crystal & space group & case & theory & remark & result \\
\hline
BiAl(BO3)2 & C2 & - & DFT (r2SCAN) & - & highest directional κ$_L$ at room temperature (r2SCAN) 3.89 W/(m K) \\
AlCaSr$_2$O$_4$F & #69 & - & DFT (r2SCAN) & - & highest directional κ$_L$ at room temperature (r2SCAN) 2.42 W/(m K) \\
Sr$_6$BiAlB$_6$O$_{18}$ & #148 & - & DFT (r2SCAN) & - & highest directional κ$_L$ at room temperature (r2SCAN) 1.82 W/(m K) \\
orthorhombic zinc silicon nitride & - & - & DFT (r2SCAN) & - & highest directional κ$_L$ at room temperature (r2SCAN) 60.24 W/(m K) \\
scandium aluminate perovskite & - & - & DFT (r2SCAN) & - & highest directional κ$_L$ at room temperature (r2SCAN) 12.66 W/(m K) \\
hexagonal GaYO$_3$ & #185 & - & DFT (r2SCAN) & - & highest directional κ$_L$ at room temperature (r2SCAN) 14.72 W/(m K) \\
2H-cuprous aluminate & - & - & DFT (r2SCAN) & - & highest directional κ$_L$ at room temperature (r2SCAN) 78.49 W/(m K) \\
LaInO & P4/nmm & temperature: 300 & DFT (r2SCAN) & without scattering by electrons; metallic, and in good metals electrons carry most of the heat; the lattice part leaves out scattering by electrons, so may be too high & highest directional κ$_L$ at room temperature (r2SCAN) 2.82 W/(m K); r2SCAN-BTE orientationally averaged lattice thermal conductivity at room temperature in the isotopically pure limit 2.18 W/(m K); BTE-calculated LTC along the a axis at room temperature using r2SCAN 2.82 W/(m K); lattice thermal conductivity along the b axis at room temperature (BTE, r2SCAN) 2.82 W/(m K); lattice thermal conductivity κ$_L$ in the c direction at room temperature from the phonon BTE with the r2SCAN functional 0.88 W/(m K) \\
SrY2O4 & Pnma & - & DFT (r2SCAN) & - & highest directional κ$_L$ at room temperature (r2SCAN) 7.13 W/(m K) \\
MgHfO3 & R-3 & temperature: 300 & DFT (r2SCAN) & - & highest directional κ$_L$ at room temperature (r2SCAN) 9.51 W/(m K); r2SCAN-BTE orientationally averaged lattice thermal conductivity at room temperature in the isotopically pure limit 9.46 W/(m K); fractional four-phonon contribution to the inverse lifetime of heat-carrying phonons at room temperature from Boltzmann transport theory at the r2SCAN level 4.2 %; phonon mean-free-path at a normalised accumulated thermal conductivity of 0.5 at room temperature (Peierls–Boltzmann equation, r²SCAN) 88.3 nm; BTE-calculated LTC along the a axis at room temperature using r2SCAN 9.33 W/(m K); lattice thermal conductivity along the b axis at room temperature (BTE, r2SCAN) 9.33 W/(m K) \\
tribarium silicate & #140 & - & DFT (r2SCAN) & - & highest directional κ$_L$ at room temperature (r2SCAN) 1.41 W/(m K) \\
Sn$_7$Ti$_3$O$_{20}$ & #65 & - & DFT (r2SCAN) & - & highest directional κ$_L$ at room temperature (r2SCAN) 18.71 W/(m K) \\
Ag2MgSiTe4 & I-4 & temperature: 300 & DFT (r2SCAN) & - & highest directional κ$_L$ at room temperature (r2SCAN) 1.00 W/(m K); r2SCAN-BTE orientationally averaged lattice thermal conductivity at room temperature in the isotopically pure limit 1.01 W/(m K); fractional four-phonon contribution to the inverse lifetime of heat-carrying phonons at room temperature from Boltzmann transport theory at the r2SCAN level 23.9 %; phonon mean-free-path at a normalised accumulated thermal conductivity of 0.5 at room temperature (Peierls–Boltzmann equation, r²SCAN) 55.7 nm; BTE-calculated LTC along the a axis at room temperature using r2SCAN 0.99 W/(m K); lattice thermal conductivity along the b axis at room temperature (BTE, r2SCAN) 0.99 W/(m K) \\
Al$_2$MgGeN$_4$ & #31 & temperature: 300 & DFT (r2SCAN) & - & highest directional κ$_L$ at room temperature (r2SCAN) 93.44 W/(m K); r2SCAN-BTE orientationally averaged lattice thermal conductivity at room temperature in the isotopically pure limit 98.13 W/(m K); fractional four-phonon contribution to the inverse lifetime of heat-carrying phonons at room temperature from Boltzmann transport theory at the r2SCAN level 1.6 %; phonon mean-free-path at a normalised accumulated thermal conductivity of 0.5 at room temperature (Peierls–Boltzmann equation, r²SCAN) 357.7 nm; BTE-calculated LTC along the a axis at room temperature using r2SCAN 93.44 W/(m K); lattice thermal conductivity along the b axis at room temperature (BTE, r2SCAN) 83.68 W/(m K) \\
BeAg2SiTe4 & I-4, #82 & - & DFT (r2SCAN) & - & highest directional κ$_L$ at room temperature (r2SCAN) 1.65 W/(m K) \\
β-NaFeO2-type magnesium silicon nitride & - & - & DFT (r2SCAN) & - & highest directional κ$_L$ at room temperature (r2SCAN) 60.83 W/(m K) \\